First-principles data

Q: What does r2SCAN+D3(BJ) give for Cs2NaAlF6 [Fm-3m]?
A: The one-third of the trace of the high-frequency dielectric tensor is 2.226, the long-wavelength index of refraction (isotropic average) is 1.492 and the refractive index difference ne − no is 0.000.

Task: estimate the DFT (PBEsol) result for RbAuF6 [R-3m] (using the CsAuF6 cell parameters).
Answer: one-third of the trace of the high-frequency dielectric tensor 2.223, long-wavelength index of refraction (isotropic average) 1.491, refractive index difference ne − no 0.033 and lowest Γ-point phonon frequency excluding acoustic modes (imaginary reported as negative) 19.59 cm⁻¹

Task: estimate the DFT (PBEsol) result for SnGeS4 [I-4].
Answer: one-third of the trace of the high-frequency dielectric tensor 6.054, long-wavelength index of refraction (isotropic average) 2.460 and refractive index difference ne − no 0.076

Q: What does DFT (PBEsol) give for CsBeBr3 [C2/m]?
A: The one-third of the trace of the high-frequency dielectric tensor is 3.011 and the long-wavelength index of refraction (isotropic average) is 1.735.

Task: estimate the r2SCAN+D3(BJ) result for KTlInTaSe4 [I222].
Answer: one-third of the trace of the high-frequency dielectric tensor 6.676 and long-wavelength index of refraction (isotropic average) 2.584

Task: estimate the DFT-LDA result for NaIn2I3 [Immm] (-4.5% equibiaxial strain in (010), other strain components zero) (remark: doubtful).
Answer: one-third of the trace of the high-frequency dielectric tensor 8.252 and long-wavelength index of refraction (isotropic average) 2.873

Q: What does DFT (PBEsol) give for Na2AlGaS3Te [P1]?
A: The one-third of the trace of the high-frequency dielectric tensor is 5.008 and the long-wavelength index of refraction (isotropic average) is 2.238.

Task: estimate the DFT (PBEsol) result for CdHgZn2S4 [R3m] (remark: doubtful).
Answer: one-third of the trace of the high-frequency dielectric tensor 7.413, average lattice thermal conductivity at 300 K 2.132 W/m-K, lattice thermal conductivity κ⊥ (normal to c) at 300 K 2.633 W/m-K, lattice thermal conductivity κL along c at 300 K 1.132 W/m-K, orientation-averaged phonon thermal conductivity at 300 K for isotopically pure material 2.174 W/m-K and long-wavelength index of refraction (isotropic average) 2.723

Task: estimate the DFT (PBEsol) result for Sr2SiGeN4 [I-4].
Answer: one-third of the trace of the high-frequency dielectric tensor 5.482, long-wavelength index of refraction (isotropic average) 2.341 and refractive index difference ne − no -0.098

Task: estimate the r2SCAN meta-GGA result for Na3Ba3P2Sb [P-62m] (remark: doubtful).
Answer: one-third of the trace of the high-frequency dielectric tensor 7.677 and long-wavelength index of refraction (isotropic average) 2.771

Q: What does DFT (PBEsol) give for Zn2SeTe [I-42d] (remark: doubtful)?
A: The one-third of the trace of the high-frequency dielectric tensor is 8.370, the average lattice thermal conductivity at 300 K is 10.67 W/m-K, the lattice thermal conductivity κ⊥ (normal to c) at 300 K is 10.63 W/m-K, the lattice thermal conductivity κL along c at 300 K is 10.74 W/m-K, the orientation-averaged phonon thermal conductivity at 300 K for isotopically pure material is 11.05 W/m-K and the long-wavelength index of refraction (isotropic average) is 2.893.

Task: estimate the DFT-LDA result for Ba3HfSnPbO9 [P3m1].
Answer: one-third of the trace of the high-frequency dielectric tensor 5.112, long-wavelength index of refraction (isotropic average) 2.261 and refractive index difference ne − no -0.012